When monoclinic SrMnOSe [P21/m] is calculated with DFT (r2SCAN), the dE_g/dP is 7.7 meV/GPa, the theoretical slope of Eg versus the natural logarithm of volume is -0.32 eV, the theoretical volume deformation potential of the minimum direct band gap is -0.32 eV, the logarithmic derivative of the magnetic moment with respect to volume is 0.18 and the bulk modulus is 41.0 GPa. When tetragonal sodium niobate [P4/mbm] is calculated with DFT (r2SCAN), the dE_g/dP is 13.6 meV/GPa, the theoretical slope of Eg versus the natural logarithm of volume is -1.94 eV, the theoretical volume deformation potential of the minimum direct band gap is -4.58 eV and the bulk modulus is 142 GPa. In experiments on NaNbO3 (Pbcm), the bulk modulus is 157.5 GPa (298 K). We ran DFT (r2SCAN) on tetragonal RbGa3 [I-4m2] and found that its dE_g/dP is -20.2 meV/GPa, its theoretical slope of Eg versus the natural logarithm of volume is 0.76 eV, its theoretical volume deformation potential of the minimum direct band gap is 0.55 eV and its bulk modulus is 37.7 GPa. We ran DFT (r2SCAN) on rhombohedral potassium lead sulfate [R-3m] and found that its dE_g/dP is 58.9 meV/GPa, its theoretical slope of Eg versus the natural logarithm of volume is -2.81 eV, its theoretical volume deformation potential of the minimum direct band gap is -3.38 eV and its bulk modulus is 47.7 GPa. We ran r²SCAN+rVV10 on tetragonal CdSb2 [I4122] and found that its dE_g/dP is 6.8 meV/GPa, its theoretical slope of Eg versus the natural logarithm of volume is -0.24 eV, its theoretical volume deformation potential of the minimum direct band gap is -2.95 eV and its bulk modulus is 35.8 GPa. We ran r²SCAN+U on NaLaFeWO6 [P21] and found that its dE_g/dP is -29.5 meV/GPa, its theoretical slope of Eg versus the natural logarithm of volume is 3.85 eV, its logarithmic derivative of the magnetic moment with respect to volume is 0.01 and its bulk modulus is 131 GPa. We ran DFT (r2SCAN) on monoclinic KLa5V2O13 [C2/m] and found that its dE_g/dP is -30.0 meV/GPa, its theoretical slope of Eg versus the natural logarithm of volume is 2.96 eV, its theoretical volume deformation potential of the minimum direct band gap is 2.96 eV and its bulk modulus is 98.6 GPa. We ran r²SCAN+U on tetragonal LaMoO4 [I41/a] and found that its dE_g/dP is -15.0 meV/GPa, its theoretical slope of Eg versus the natural logarithm of volume is 1.78 eV, its theoretical volume deformation potential of the minimum direct band gap is 1.42 eV, its logarithmic derivative of the magnetic moment with respect to volume is 0.05 and its bulk modulus is 118 GPa.